First-principles data

1. Ge2STe in Cm: DFT (PBEsol) shortest interatomic distance d$_{min}$ 2.508 angstrom
2. PtCo in No. 12: DFT (PBEsol) shortest interatomic distance d$_{min}$ 2.536 angstrom
3. thortveitite-type In$_2$Ge$_2$O$_7$: DFT (PBE) shortest interatomic distance d$_{min}$ 1.744 angstrom
4. RbSO2F in P21/m: DFT (PBEsol) shortest interatomic distance d$_{min}$ 1.477 angstrom
5. AgLiSe in No. 4: DFT (PBEsol) shortest interatomic distance d$_{min}$ 2.602 angstrom
6. PbHgBa in No. 12: DFT (PBEsol) shortest interatomic distance d$_{min}$ 2.901 angstrom
7. Al$_5$Cu$_3$Ru$_2$ in No. 12: DFT (PBEsol) shortest interatomic distance d$_{min}$ 2.472 angstrom
8. Co$_5$Ge$_2$Si$_3$ in No. 12: DFT (PBEsol) shortest interatomic distance d$_{min}$ 2.334 angstrom
9. CoRu in No. 10: DFT (PBE) shortest interatomic distance d$_{min}$ 2.530 angstrom
10. Sb4S3Te3 in C2/m: DFT (PBE) shortest interatomic distance d$_{min}$ 2.662 angstrom
11. Nb$_2$Se$_3$ in No. 11: DFT (PBE) shortest interatomic distance d$_{min}$ 2.528 angstrom
12. beta-NbNO: DFT (PBE) shortest interatomic distance d$_{min}$ 1.989 angstrom